crystal, symmetry, method, result
tetragonal Cr2Mn2Fe2GeSi, P-4m2, r2SCAN meta-GGA, principal EFG component V_zz at the Ge site 5.43 ×10²¹ V/m²; Ge quadrupolar asymmetry parameter η_Q 0.00; magnitude of C_Q(Ge) 25.7 MHz; highest ν_NQR(Ge) 4.29 MHz; principal EFG component V_zz at the Si site 0.96 ×10²¹ V/m²; Si quadrupolar asymmetry parameter η_Q 0.00
rhombohedral Sc2MgRh4Ga, R-3m, r2SCAN meta-GGA, principal EFG component V_zz at the Sc site 0.08 ×10²¹ V/m²; Sc quadrupolar asymmetry parameter η_Q 0.00; magnitude of C_Q(Sc) 0.411 MHz; highest ν_NQR(Sc) 0.088 MHz; principal EFG component V_zz at the Mg site 0.14 ×10²¹ V/m²; Mg quadrupolar asymmetry parameter η_Q 0.00
alluaudite-type Na3In2(PO4)3, -, r2SCAN meta-GGA, principal EFG component V_zz at the In site -7.03 ×10²¹ V/m²; In quadrupolar asymmetry parameter η_Q 0.25; magnitude of C_Q(In) 131 MHz; highest ν_NQR(In) 21.8 MHz
tetragonal Pd2TaAl, P4/mmm, r2SCAN meta-GGA, principal EFG component V_zz at the Pd site 1.21 ×10²¹ V/m²; Pd quadrupolar asymmetry parameter η_Q 0.00; magnitude of C_Q(Pd) 19.3 MHz; highest ν_NQR(Pd) 5.78 MHz; principal EFG component V_zz at the Al site 0.05 ×10²¹ V/m²; Al quadrupolar asymmetry parameter η_Q 0.00
monoclinic Ca6Au2S, P2_1/c, r2SCAN meta-GGA, principal EFG component V_zz at the S site 1.18 ×10²¹ V/m²; S quadrupolar asymmetry parameter η_Q 0.67; magnitude of C_Q(S) 1.98 MHz; highest ν_NQR(S) 1.06 MHz
cubic SrLa2Se4, Fd-3m, r2SCAN+rVV10, principal EFG component V_zz at the Sr site 0.00 ×10²¹ V/m²; principal EFG component V_zz at the La site -4.54 ×10²¹ V/m²; La quadrupolar asymmetry parameter η_Q 0.00; magnitude of C_Q(La) 22.6 MHz; highest ν_NQR(La) 4.85 MHz; principal EFG component V_zz at the Se site -0.66 ×10²¹ V/m²
cubic neptunium hexaboride (NpB6), Pm-3m, r2SCAN meta-GGA, principal EFG component V_zz at the B site -1.13 ×10²¹ V/m²; B quadrupolar asymmetry parameter η_Q 0.03; magnitude of C_Q(B) 1.11 MHz; highest ν_NQR(B) 0.555 MHz
monoclinic BiPd2F8, C2/m, r2SCAN+rVV10, principal EFG component V_zz at the Bi site 16.5 ×10²¹ V/m²; Bi quadrupolar asymmetry parameter η_Q 0.47; magnitude of C_Q(Bi) 168 MHz; highest ν_NQR(Bi) 27.5 MHz
monoclinic RhVTe4, Cm, r2SCAN+rVV10, principal EFG component V_zz at the Rh site 1.96 ×10²¹ V/m²; Rh quadrupolar asymmetry parameter η_Q 0.16; principal EFG component V_zz at the V site 2.04 ×10²¹ V/m²; V quadrupolar asymmetry parameter η_Q 0.56; magnitude of C_Q(V) 2.56 MHz; highest ν_NQR(V) 0.531 MHz
Cu3MnSe2S2, C2, r2SCAN meta-GGA, principal EFG component V_zz at the Mn site -1.86 ×10²¹ V/m²; Mn quadrupolar asymmetry parameter η_Q 0.92; magnitude of C_Q(Mn) 14.8 MHz; highest ν_NQR(Mn) 3.97 MHz; principal EFG component V_zz at the Se site -0.65 ×10²¹ V/m²; Se quadrupolar asymmetry parameter η_Q 0.68
hexagonal Dy3FeGaSe7, P6_3, r2SCAN meta-GGA, principal EFG component V_zz at the Fe site 15.6 ×10²¹ V/m²; Fe quadrupolar asymmetry parameter η_Q 0.10; principal EFG component V_zz at the Ga site 0.49 ×10²¹ V/m²; Ga quadrupolar asymmetry parameter η_Q 0.29; magnitude of C_Q(Ga) 2.01 MHz; highest ν_NQR(Ga) 1.02 MHz
rhombohedral Zr2CSb, R-3m, r2SCAN meta-GGA, principal EFG component V_zz at the Zr site 2.22 ×10²¹ V/m²; Zr quadrupolar asymmetry parameter η_Q 0.00; magnitude of C_Q(Zr) 9.45 MHz; highest ν_NQR(Zr) 2.83 MHz; principal EFG component V_zz at the C site 0.11 ×10²¹ V/m²; C quadrupolar asymmetry parameter η_Q 0.00